Simulation summary

Calculations on an ordered monolayer of the alkyne C14H26 (R-C≡CH → RCC* + ½ H2, R = dodecyl) on (111) face of bare nickel (4.81 molecules per nm², 1 per cell) with BEEF-vdW on rev-vdW-DF2 geometries (remark: not checked against measurements; uncertain by about 0.2 μB) yield a change in the ferromagnetic slab's spin moment on coating of -1.2 μB per molecule.